Computed values

A neutral strontium-on-barium antisite defect in intermetallic Ba4SrCa3 in P4/mmm (32-atom supercell) was studied in HSE06, where its near-Fermi-level density of states (DOS, window half-width ≈ 0.4 eV) equals 1.362 states/eV per atom.
Within PBEsol, intermetallic Pt2Pd5Al in Pbam is found to have a near-Fermi-level density of states (DOS, window half-width ≈ 0.4 eV) of 1.035 states/eV per atom.
Within LDA, a (0001) surface slab of intermetallic Rh2Co (slab thickness ca. 13 Å, Miller indices {111} in the underlying cubic lattice, Ru substitution at the outermost Rh positions) is found to have an E_vac − EF of 5.58 eV.
Within r²SCAN+D3(BJ), a neutral Cs vacancy in CsAgO in I4/mmm (36-atom cell) is found to have a M_tot per cell of 1 μ_B and a maximum spin magnetic moment on a single atom of 0.114 μ_B.